| Crystal | Symmetry | System | Theory | out-of-plane strain normal to (0001) [%] |
|---|---|---|---|---|
| BiLi2NbO6 | R-3, rhombohedral | ε_biax = +2.25% in the (0001) plane | PBE | -2.079 |